Calculated properties

1. Pt2NbSe2STe3 [Cm]: vdW-DF2 calculated band gap 0.0 eV
2. In2CuSb2(001) slab [P21/c], 11.2 Å slab: HISS+SOC calculated band gap 0.0 eV
3. GaInCdSiAs4 [I-4]: hybrid DFT (HSE06) calculated band gap 1.1 eV
4. GaPt2Y, (10-10)-oriented film, ~11 Å thick, indexed on the ordered crystal's axes, outermost Pt replaced by Au: v2-sregTM calculated band gap 0.0 eV
5. Co3Ti(100) slab [I4/mmm], 3.6 Å slab: DFT (r2SCAN) (remark: doubtful) calculated band gap 0.0 eV
6. Zn3Cu2Au4, (001)-oriented film, ~12 Å thick, indexed on the ordered crystal's axes, outermost Au replaced by Cd: hybrid DFT (HSE06) calculated band gap 0.0 eV
7. WSrO4(110) slab [Cmc21], 3.7 Å slab: DFT (r2SCAN) calculated band gap 5.4 eV
8. ordered AlP0.6As0.4(100) slab [C2], 8.8 Å slab: HISS calculated band gap 1.2 eV